First-principles data

one-shot HSE06 on r2SCAN+rVV10 orbitals and geometries gives a vacuum-separated ZrO2 (111) slab containing 5 cation layers and constructed from the monoclinic structure (space group P21/c) (pristine surfaces, 2D lattice optimized, areas of the initial as-cut cell) (remark: not checked against measurements) a specific surface energy (mean of both faces) of 1.17 J/m² and an energy with respect to the bulk monoclinic (P21/c) phase of 361.1 meV per cation.

PBEsol on r2SCAN+rVV10 geometries predicts that a free-standing (010) film of 6 cation layers cut from antipolar orthorhombic (Pbca) HfO2 (indexed on a 10.0 × 5.2 × 5.0 Å cell, with 2 H2O taken up on each face per 50 Å² cell) (remark: the same calculation in r2SCAN+rVV10 missed its lab check) has a specific surface energy (mean of both faces, relative to the crystal and free H2O at 0 K) of 0.41 J/m² and an adsorption energy per H2O relative to the bare film (negative if favorable) of -2.201 eV.

HSE06 on r2SCAN+rVV10 geometries gives a vacuum-separated Hf0.5Zr0.5O2 (001) slab containing 6 cation layers and constructed from the monoclinic structure (space group P21/c) (alternating Hf and Zr planes, 1 O per surface per 27 Å² cell replaced by 2 F each) (remark: not checked against measurements) a specific surface energy (mean of both faces, relative to the crystal and free HF and H2O at 0 K) of -0.06 J/m², an energy measured from bulk monoclinic (P21/c) and reservoirs of free HF and H2O at 0 K of -17.2 meV per cation, an E_rel of the parent crystal (reference: bulk monoclinic P21/c) of 0.1 meV per cation, a reaction energy relative to the bare film per O replaced by 2 F, consuming HF and releasing H2O (negative if favorable) of -2.662 eV, a magnitude of the vacuum-level offset between the two faces of 0.08 eV and a shift in bulk-based ionization potential from the bare-slab value (averaged over both surfaces) of 0.05 eV.